{"formula": "Ti at the Σ5 (001) twist grain boundary in fcc Cu", "case": "substituting for Cu, 3.13 solute atoms per nm²", "xc": "r²SCAN", "shortest Ti-Cu distance [Å]": 2.66, "Bader charge of the Ti solute [e]": 1.40, "expansion normal to the boundary, relative to the clean one [Å]": 0.11}